| formula | system | theory | remark | electromechanical coupling coefficient k_t² [%] |
|---|---|---|---|---|
| wurtzite Al0.75Sc0.25N with La on 12.5% of the cation sites | stress-free, one quasi-random Al30Sc12La6N48 cell | DFT (LDA) | the same calculation in r2SCAN+rVV10 missed its lab check | 17.0 |
| wurtzite Zn<sub>0.67</sub>Mg<sub>0.33</sub>O:La with 8.33% cation-site substitution and 4.17% of cation sites vacant for charge compensation | σ = 0, single SQS configuration, Zn<sub>26</sub>Mg<sub>16</sub>La<sub>4</sub>O<sub>48</sub> | DFT (LDA) | not checked against measurements | 10.9 |
| Mg-doped wurtzite ZnO with Mg on 41.7% of cation sites | σ = 0, single SQS configuration, Zn<sub>28</sub>Mg<sub>20</sub>O<sub>48</sub> | r2SCAN+rVV10 | not checked against measurements | 14.3 |
| Ga-doped wurtzite Al<sub>0.75</sub>Sc<sub>0.25</sub>N with Ga on 8.33% of cation sites | (0001) film, in-plane biaxial strain 0%, a single quasi-random Al<sub>32</sub>Sc<sub>12</sub>Ga<sub>4</sub>N<sub>48</sub> configuration | DFT (LDA) | the same calculation in r2SCAN+rVV10 missed its lab check | 17.1 |
| La-doped wurtzite AlN with La on 8.33% of cation sites | (0001) film, in-plane biaxial strain +2%, a single quasi-random Al<sub>44</sub>La<sub>4</sub>N<sub>48</sub> configuration | r2SCAN+rVV10 | this method missed its lab check | 10.8 |
| wurtzite AlN with Y on 8.33% of the cation sites | (0001) film at -3% biaxial strain, one quasi-random Al44Y4N48 cell | DFT-PBEsol | the same calculation in r2SCAN+rVV10 missed its lab check | 4.0 |
| Sc-doped wurtzite GaN with Sc on 25% of cation sites | (0001) film, in-plane biaxial strain +3%, a single quasi-random Ga<sub>36</sub>Sc<sub>12</sub>N<sub>48</sub> configuration | DFT (LDA) | not checked against measurements | 18.6 |
| wurtzite GaN co-doped with Mg (8.33% of cation sites) and Sn (8.33% of cation sites) | σ = 0, single SQS configuration, Ga<sub>40</sub>Mg<sub>4</sub>Sn<sub>4</sub>N<sub>48</sub> | DFT (LDA) | not checked against measurements | 2.8 |